1. (010) SrAu$_2$Sn$_2$ surface [P2$_1$/m, monoclinic], 4.6-Å-thick slab: HSE06 hybrid DFT work function 3.49 eV
2. Y$_3$Zn$_2$Ga, slab cut parallel to the (110) plane, about 8 Å thick, with aluminum in place of the outermost gallium: DFT-LDA work function 3.87 eV
3. (010) La$_3$Ni$_4$Si$_2$ surface [C2/m, monoclinic], 8.0-Å-thick slab: r2SCAN meta-GGA work function 3.45 eV
4. (110) LaYPdCu surface [F-43m, cubic], 10.0-Å-thick slab: DFT (PBEsol) work function 2.90 eV
5. (11-20) Ag$_4$CuIn surface [P3m1, trigonal], 8.8-Å-thick slab: HSE06 hybrid DFT work function 4.01 eV
6. (100) Cu$_8$In surface [I4/mmm, tetragonal], 7.8-Å-thick slab: HSE06 hybrid DFT work function 4.38 eV
7. (100) CeCuOTe surface [P4/nmm, tetragonal], 6.0-Å-thick slab: DFT (PBEsol) work function 2.73 eV
8. (010) Sc$_2$NO surface [C2/c, monoclinic], 12.5-Å-thick slab: r²SCAN+rVV10 work function 3.31 eV
9. (100) Ni$_8$Sb surface [I4/mmm, tetragonal], 11.3-Å-thick slab: r2SCAN meta-GGA (remark: doubtful) work function 4.35 eV
10. ScHf2Zr3N6 [C2/m], (010) surface, 14.4 Å film: vdW-DF-cx work function 2.54 eV
11. (001) ZrCrB surface [P4/nmm, tetragonal], 13.4-Å-thick slab: DFT-LDA work function 3.85 eV
12. (110) HfPd$_2$Au surface [P4/mmm, tetragonal], 12.1-Å-thick slab: DFT (PBEsol) work function 4.68 eV
13. BaCuZn2 [R-3m], (11-20) surface, 4.3 Å film: SOGGA work function 2.80 eV
14. (110) BeSiSb$_2$ surface [I-42d, tetragonal], 8.2-Å-thick slab: DFT (PBEsol) (remark: doubtful) work function 4.71 eV
15. ZrNiGe [P63mc], (10-10) surface, 7.1 Å film: DFT (PBEsol) work function 4.87 eV
16. (11-20) HfTi$_2$C$_2$ surface [R-3m, rhombohedral], 9.4-Å-thick slab: r²SCAN+SOC work function 3.22 eV